Crystal, Symmetry, System, Functional, Remark, Result, measured
iron tantalum selenide (FeTaSe₄), -, "2D slab, +3.6% uniaxial strain along the shortest lattice vector", GGA-PBE, -, wavenumber of the lowest-lying optical phonon at the Brillouin zone centre (negative if imaginary) 103.1 cm⁻¹, -
Cu, No. 225, -, GGA-PBE, doubtful, calculated density 8.779 g/cc, density 8890 kg/m³ (fcc)
lead tin titanium oxide (Pb₂SnTiO₆), No. 160, -, MACE-MPA-0 (machine-learned potential), -, formation energy from the elements -2.0 eV/atom, -
gold indium antimonide (AuIn₂Sb₂), No. 2, -, WC, -, density of states N(E) averaged over approximately E_F ± 0.2 eV 0.389 states/eV per atom, -